DFT results

Q: What does r²SCAN+rVV10 with HSE06 band edges give for a film of BaWO₄ (001) on Sr₃Sn₂O₇ (100)?
A: The Ev(BaWO₄) - Ev(Sr₃Sn₂O₇) is -1.21 eV and the Ec(BaWO₄) - Ec(Sr₃Sn₂O₇) is 0.872 eV.